- In2NP, thin film exposing the (100) face, thickness: approx. 8 Å, indexing: ordered cell, substitution: As for outermost P: r2SCAN+D4 ionisation energy 5.4 eV
- MgZn2O3 (magnesium zinc oxide) (space group P3m1), (11-20)-oriented surface, film thickness 6.5 Å: GGA-PBE ionisation energy 5.7 eV
- InGaTe2 (space group P63mc), sheet, 2 layers: PBE+D3(BJ) (remark: doubtful) ionisation energy 4.9 eV
- ordered In0.5Ga0.5Se (space group P63mc), nanosheet, number of layers: 2: DFT-LDA (remark: doubtful) ionisation energy 5.4 eV
- FePTe3, nanosheet: SCAN ionisation energy 5.3 eV
- t-ZrO2, (1 0 0)-oriented surface, film thickness 3.6 Å: GGA-PBE ionisation energy 6.1 eV
- ordered Cd0.2Zn0.8Se (space group I-4m2), (1 0 0)-oriented surface, film thickness 4.0 Å: DFT-LDA ionisation energy 5.8 eV
- FeAsCl (space group Pmn21), (010) surface, 17.2 Å film: GGA-PBE (remark: doubtful) ionisation energy 4.8 eV
- tetragonal HfO2, (1 0 0)-oriented surface, film thickness 5.3 Å: GGA-PBEsol ionisation energy 4.7 eV
- ordered Si0.5Ge0.5 (space group P3m1), (11-20)-oriented surface, hydrogen-terminated film, 7.9 Å thick: HSE ionisation energy 5.0 eV
- wurtzite GaN (space group P63mc), (10-10) surface, 8.3 Å film: vdW-DF2 ionisation energy 5.9 eV; vs measured: GaN (P63mc): ionisation energy = 7.5 eV (p-type; sum of electron affinity and band gap)
- rocksalt AgCl (space group Fm-3m), (0 0 1)-oriented surface, film thickness 16.3 Å: r²SCAN ionisation energy 5.5 eV; vs measured: AgCl (Fm-3m): ionisation energy = 7.55 eV (UPS)